Computed values

## MgBe$_{2}$N$_{2}$ (space group P-3m1, No. 164)
DFT-PBEsol results
bulk modulus: 193 GPa

## Ca2PdSi (space group Amm2)
DFT-PBEsol results
bulk modulus: 48 GPa